Within ωB97M-V/C-PCM//B3LYP-D4, the aqueous cleavage of the Si-O bond of Si(OH)3-OCH3 (a cluster model of deposited SiO2) by F⁻ (3 further explicit waters, etchant at 1 mol/L, associative path) (remark: this method missed its lab check; the change with temperature is unreliable) is found to have a log10 of the Eyring rate per bond in s⁻¹ (80 °C, 1 mol/L of etchant) of 1.7.

Within r²SCAN-D4/SMD//B3LYP-D4, aqueous acid attack by H3O⁺ on cluster-modeled SiO2 (Si(OH)2F-OSiH3) with hydrolytic Si-O bond rupture (4 further explicit waters, etchant at 1 mol/L, associative path) (remark: this method missed its lab check; the change with temperature is unreliable; probably too high, as the hydronium must stay beside the bond) is found to have a log10 of the Eyring rate per bond in s⁻¹ (80 °C, 1 mol/L of etchant) of 1.8 and a log10 of the Eyring rate per bond in s⁻¹ (160 °C, 1 mol/L of etchant) of 1.8.

Within r²SCAN-D4/SMD//B3LYP-D4, the aqueous cleavage of the Si-O bond of Si(CH3)2(OH)-OSiH3 (a cluster model of a low-k organosilicate) by OH⁻ (3 further explicit waters, etchant at 1 mol/L, associative path) (remark: this method missed its lab check; the change with temperature is unreliable) is found to have a log10 of the Eyring rate per bond in s⁻¹ (80 °C, 1 mol/L of etchant) of 3.0.

the breaking of the In-O bond in a cluster model of In2O3, In(OH)2(H2O)-OIn(OH)2(H2O), on reaction with F⁻ in the aqueous phase (3 further explicit waters, etchant at 1 mol/L, a path on which the metal first binds the new group) was studied in r²SCAN-D4/SMD//B3LYP-D4 (remark: this method missed its lab check; the change with temperature is unreliable; the metal has fewer neighbors than in many solids, so may react far more easily than its film; the metal may hold too few waters; ωB97M-V's barriers on metals are below measured ones; forms with a further bridge, which can be much lower, were left out), where its log10 of the Eyring rate per bond in s⁻¹ (80 °C, 1 mol/L of etchant) equals 8.7.

the aqueous cleavage of the Ge-O bond of GeH3-OH by H2O2 (keeping its O-O bond) (3 further explicit waters, etchant at 1 mol/L, associative path) was studied in PBE0-D3(BJ)/SMD//B3LYP-D4 (remark: this method missed its lab check; the change with temperature is unreliable), where its log10 of the Eyring rate per bond in s⁻¹ (80 °C, 1 mol/L of etchant) equals -0.6.

Within DLPNO-CCSD(T)/CBS//B3LYP-D4 plus ωB97M-V/SMD solvation, the aqueous cleavage of the P-O bond of [PH(O)2-OPH(O)2]²⁻ by water (3 further explicit waters, in pure water, associative path) (remark: this method missed its lab check; the change with temperature is unreliable; continuum solvation is poor at so high a charge) is found to have a log10 of the Eyring rate per bond in s⁻¹ (80 °C, in pure water) of -8.0 and a log10 of the Eyring rate per bond in s⁻¹ (160 °C, in pure water) of -5.6.

Within ωB97M-V/C-PCM//B3LYP-D4, the aqueous cleavage of the Si-O bond of Si(CH3)3-OSi(OH)3 (a cluster model of a silylated oxide or low-k film) by HCl (3 further explicit waters, etchant at 1 mol/L, its parts already together, direct path with no adduct) (remark: this method missed its lab check; the change with temperature is unreliable) is found to have a log10 of the Eyring rate per bond in s⁻¹ (80 °C, 1 mol/L of preassociated etchant) of -2.1.

HF2⁻-mediated Si–O bond scission in the SiO2 model cluster Si(OSiH3)2Cl-OSiH3 in water (3 further explicit waters, etchant at 1 mol/L, associative path) was studied in PBE0-D3(BJ)/SMD//B3LYP-D4 (remark: this method missed its lab check; the change with temperature is unreliable), where its log10 of the Eyring rate per bond in s⁻¹ (80 °C, 1 mol/L of etchant) equals 2.9.

Within PBE0-D3(BJ)/SMD//B3LYP-D4, the aqueous cleavage of the Si-C bond of Si(CH2SiH3)2F-CH2SiH3 (a cluster model of SiC or SiCO) by HF2⁻ (3 further explicit waters, etchant at 1 mol/L, direct path with no adduct) (remark: this method missed its lab check; the change with temperature is unreliable; B3LYP-D4 and ωB97M-V disagree, so the saddle may be misplaced) is found to have a log10 of the Eyring rate per bond in s⁻¹ (80 °C, 1 mol/L of etchant) of -12.9.

Si–N bond cleavage in the silicon nitride cluster model Si(NH2)3-NHSiH3 by two HF molecules in aqueous solution (3 further explicit waters, etchant at 1 mol/L, its parts already together, associative path) was studied in LC-ωPBE-D3(BJ)/SMD//B3LYP-D4 (remark: this method missed its lab check; the change with temperature is unreliable; probably overstates the barrier, as another protonated group would leave first; ωB97M-V's Si-N barriers are far below those from measured etch rates), where its log10 of the Eyring rate per bond in s⁻¹ (80 °C, 1 mol/L of preassociated etchant) equals 5.3.

Within r²SCAN-D4/SMD//B3LYP-D4, the Si-O bond-breaking step for hydridosilsesquioxane (cluster model SiH(OH)2-OSiH3) reacting with OH⁻ in water (3 further explicit waters, etchant at 1 mol/L, associative path) (remark: this method missed its lab check; the change with temperature is unreliable) is found to have a log10 of the Eyring rate per bond in s⁻¹ (80 °C, 1 mol/L of etchant) of 5.1.

Within ωB97M-V/C-PCM//B3LYP-D4, the aqueous cleavage of the Si-N bond of Si(NH2)3-NHBH2 (a cluster model of SiBN) by H3PO4 (3 further explicit waters, etchant at 1 mol/L, associative path) (remark: this method missed its lab check; the change with temperature is unreliable; probably overstates the barrier, as another protonated group would leave first; ωB97M-V's Si-N barriers are far below those from measured etch rates) is found to have a log10 of the Eyring rate per bond in s⁻¹ (80 °C, 1 mol/L of etchant) of -3.8 and a log10 of the Eyring rate per bond in s⁻¹ (160 °C, 1 mol/L of etchant) of -0.7.

Within LC-ωPBE-D3(BJ)/SMD//B3LYP-D4, the aqueous-phase Ge–Ge cleavage reaction of Ge(GeH3)3-GeH3 (a cluster model for Ge) with HF (3 further explicit waters, etchant at 1 mol/L, direct path with no adduct) (remark: this method missed its lab check; the change with temperature is unreliable; ωB97M-V's barriers for Ge and SiGe are far above those from measured etch rates) is found to have a log10 of the Eyring rate per bond in s⁻¹ (80 °C, 1 mol/L of etchant) of -16.4.

aqueous-phase scission of the silicon–oxygen bond in Si(OSiH3)2(OH)-OSiH3 (a molecular model for SiO2) by NH3 (3 further explicit waters, etchant at 1 mol/L, associative path) was studied in r²SCAN-D4/SMD//B3LYP-D4 (remark: this method missed its lab check; the change with temperature is unreliable), where its log10 of the Eyring rate per bond in s⁻¹ (80 °C, 1 mol/L of etchant) equals -4.2.

Within PBE0-D3(BJ)/SMD//B3LYP-D4, the aqueous oxidation of the Si-Si bond of SiH2(OH)-Si(SiH3)(GeH3)2 (a cluster model of SiGe) by H2O2 (3 further explicit waters, etchant at 1 mol/L, multistep oxidation) (remark: this method missed its lab check; the change with temperature is unreliable) is found to have a log10 of the Eyring rate per bond in s⁻¹ (80 °C, 1 mol/L of etchant) of 0.0.

Nb–N bond breaking by acid (H3O⁺) hydrolysis at an oxidized niobium nitride surface in water (cluster model: NbO(OH)2-NHNbO(OH)2) (3 further explicit waters, etchant at 1 mol/L, hydrolysis) was studied in r²SCAN-D4/SMD//B3LYP-D4 (remark: this method missed its lab check; the change with temperature is unreliable; rough, as its top isn't a saddle; the metal has fewer neighbors than in many solids, so may react far more easily than its film; the metal may hold too few waters; ωB97M-V's barriers on metals are below measured ones; forms with a further bridge, which can be much lower, were left out), where its log10 of the Eyring rate per bond in s⁻¹ (80 °C, 1 mol/L of etchant) equals 8.8 and its log10 of the Eyring rate per bond in s⁻¹ (160 °C, 1 mol/L of etchant) equals 9.9.

aqueous Si-N acid hydrolysis of Si(NH2)(OH)2-NHSiH3 (SiN cluster model) with H3O⁺ (3 further explicit waters, etchant at 1 mol/L, associative path) was studied in ωB97M-V/C-PCM//B3LYP-D4 (remark: this method missed its lab check; the change with temperature is unreliable; ωB97M-V's Si-N barriers are far below those from measured etch rates), where its log10 of the Eyring rate per bond in s⁻¹ (80 °C, 1 mol/L of etchant) equals 8.3 and its log10 of the Eyring rate per bond in s⁻¹ (160 °C, 1 mol/L of etchant) equals 8.3.

Within r²SCAN-D4/SMD//B3LYP-D4, the oxidation of the Si–H bond in the silicon cluster model SiH(SiH3)2–H by aqueous H2O2 (3 further explicit waters, etchant at 1 mol/L, multistep oxidation) (remark: this method missed its lab check; the change with temperature is unreliable) is found to have a log10 of the Eyring rate per bond in s⁻¹ (80 °C, 1 mol/L of etchant) of -3.8.

the aqueous cleavage of the Si-O bond of SiF3-OSi(NH2)3 (a cluster model of silicon oxynitride) by acid hydrolysis with H3O⁺ (3 further explicit waters, etchant at 1 mol/L, associative path) was studied in PBE0-D3(BJ)/SMD//B3LYP-D4 (remark: this method missed its lab check; the change with temperature is unreliable), where its log10 of the Eyring rate per bond in s⁻¹ (80 °C, 1 mol/L of etchant) equals 7.8 and its log10 of the Eyring rate per bond in s⁻¹ (160 °C, 1 mol/L of etchant) equals 8.9.

Within LC-ωPBE-D3(BJ)/SMD//B3LYP-D4, the aqueous-phase scission of the Si-O linkage by OH⁻ in the Si(OSiH3)2(CH3)-OSiH3 cluster representing an organosilicate low-κ dielectric (3 further explicit waters, etchant at 1 mol/L, associative path) (remark: this method missed its lab check; the change with temperature is unreliable) is found to have a log10 of the Eyring rate per bond in s⁻¹ (80 °C, 1 mol/L of etchant) of 1.4.

Within r²SCAN-D4/SMD//B3LYP-D4, the wet-chemical oxidation of the Ge-H bond in a GeH(SiH3)(OH)-H cluster representing SiGe by aqueous HO2⁻ (3 further explicit waters, etchant at 1 mol/L, multistep oxidation) (remark: this method missed its lab check; the change with temperature is unreliable; ωB97M-V's barriers for Ge and SiGe are far above those from measured etch rates) is found to have a log10 of the Eyring rate per bond in s⁻¹ (80 °C, 1 mol/L of etchant) of 1.4.

Within LC-ωPBE-D3(BJ)/SMD//B3LYP-D4, the aqueous cleavage of the Si-O bond of SiF2-O in the ring SiF2O(SiH2O) (a cluster model of strained SiO2) by HF (3 further explicit waters, etchant at 1 mol/L, associative path) (remark: this method missed its lab check; the change with temperature is unreliable; rough, as its top isn't a saddle) is found to have a log10 of the Eyring rate per bond in s⁻¹ (80 °C, 1 mol/L of etchant) of 6.5.

Si-O cleavage by aqueous HF/HCl in a Si(OH)2F-OSiH3 cluster representing SiO2 (3 further explicit waters, etchant at 1 mol/L, its parts already together, associative path) was studied in ωB97M-V/C-PCM//B3LYP-D4 (remark: this method missed its lab check; the change with temperature is unreliable), where its log10 of the Eyring rate per bond in s⁻¹ (80 °C, 1 mol/L of preassociated etchant) equals 3.7.

aqueous-phase scission of the silicon–oxygen bond in Si(OH)F2-OSiH3 (a molecular model for SiO2) by H3PO4 (3 further explicit waters, etchant at 1 mol/L, associative path) was studied in DLPNO-CCSD(T)/CBS//B3LYP-D4 plus ωB97M-V/SMD solvation (remark: this method missed its lab check; the change with temperature is unreliable), where its log10 of the Eyring rate per bond in s⁻¹ (80 °C, 1 mol/L of etchant) equals 2.5 and its log10 of the Eyring rate per bond in s⁻¹ (160 °C, 1 mol/L of etchant) equals 2.5.

Within r²SCAN-D4/SMD//B3LYP-D4, the aqueous-phase hydrolysis of the Ga-P linkage by water in the Ga(OH)2(H2O)-PH2 cluster representing GaP (2 further explicit waters, in pure water, hydrolysis) (remark: this method missed its lab check; the change with temperature is unreliable; the metal has fewer neighbors than in many solids, so may react far more easily than its film; the metal may hold too few waters; ωB97M-V's barriers on metals are below measured ones) is found to have a log10 of the Eyring rate per bond in s⁻¹ (80 °C, in pure water) of 4.9 and a log10 of the Eyring rate per bond in s⁻¹ (160 °C, in pure water) of 5.1.

Within LC-ωPBE-D3(BJ)/SMD//B3LYP-D4, the wet-etch step in which aqueous OH⁻ and N(CH3)4⁺ together break the Si-O bond of the SiO2 model Si(OH)3-OSi(OH)3 (3 further explicit waters, etchant at 1 mol/L, its parts already together, associative path) (remark: this method missed its lab check; the change with temperature is unreliable) is found to have a log10 of the Eyring rate per bond in s⁻¹ (80 °C, 1 mol/L of preassociated etchant) of 4.4.

Within DLPNO-CCSD(T)/CBS//B3LYP-D4 plus ωB97M-V/SMD solvation, the breaking of the Si-Sn bond in a cluster model of SiGeSn, SiF3-SnH3, on reaction with F⁻ in the aqueous phase (3 further explicit waters, etchant at 1 mol/L, associative path) (remark: this method missed its lab check; the change with temperature is unreliable; rough, as its top isn't a saddle) is found to have a log10 of the Eyring rate per bond in s⁻¹ (80 °C, 1 mol/L of etchant) of 6.9.

Ge–O hydrolysis of SiGe oxide by liquid water (cluster model: Ge(OH)3-OSiH3) (3 further explicit waters, in pure water, associative path) was studied in r²SCAN-D4/SMD//B3LYP-D4 (remark: this method missed its lab check; the change with temperature is unreliable), where its log10 of the Eyring rate per bond in s⁻¹ (80 °C, in pure water) equals 5.9 and its log10 of the Eyring rate per bond in s⁻¹ (160 °C, in pure water) equals 5.5.

the aqueous cleavage of the Si-N bond of Si(OH)3-NHSi(OH)3 (a cluster model of silicon nitride) by acid hydrolysis with H3O⁺ (3 further explicit waters, etchant at 1 mol/L, associative path) was studied in ωB97M-V/C-PCM//B3LYP-D4 (remark: this method missed its lab check; the change with temperature is unreliable; ωB97M-V's Si-N barriers are far below those from measured etch rates), where its log10 of the Eyring rate per bond in s⁻¹ (80 °C, 1 mol/L of etchant) equals 6.4 and its log10 of the Eyring rate per bond in s⁻¹ (160 °C, 1 mol/L of etchant) equals 5.5.

the aqueous cleavage of the As-O bond of As(OH)2-OAs(OH)2 (a cluster model of the native oxide of a III-V compound of As) by HCl (3 further explicit waters, etchant at 1 mol/L, its parts already together, direct path with no adduct) was studied in PBE0-D3(BJ)/SMD//B3LYP-D4 (remark: this method missed its lab check; the change with temperature is unreliable), where its log10 of the Eyring rate per bond in s⁻¹ (80 °C, 1 mol/L of preassociated etchant) equals 4.9.

Within PBE0-D3(BJ)/SMD//B3LYP-D4, the aqueous oxidation of the Ge-H bond of GeH(GeH3)(OH)-H (a cluster model of germanium) by H2O2 (3 further explicit waters, etchant at 1 mol/L, one-step oxidation) (remark: this method missed its lab check; the change with temperature is unreliable; B3LYP-D4 and ωB97M-V disagree, so the saddle may be misplaced; ωB97M-V's barriers for Ge and SiGe are far above those from measured etch rates) is found to have a log10 of the Eyring rate per bond in s⁻¹ (80 °C, 1 mol/L of etchant) of -6.9.

Within DLPNO-CCSD(T)/CBS//B3LYP-D4 plus ωB97M-V/SMD solvation, the aqueous cleavage of the Si-O bond of Si(OH)3-OSi(OH)3 (a cluster model of SiO2) by F⁻ (no further explicit waters, etchant at 1 mol/L, associative path) (remark: this method missed its lab check; the change with temperature is unreliable; with so few waters the separated reactants lie too high, so the etchant seems too reactive) is found to have a log10 of the Eyring rate per bond in s⁻¹ (80 °C, 1 mol/L of etchant) of 7.3.